r2SCAN+rVV10 run on α-B6O(0001) deposited on cubic MgSe(100), coincidence cell 2 finished: work of separation = 0.900 J/m^2, minimum distance across the interface d_min = 2.10 Å, dipole potential step across the interface = 2.05 eV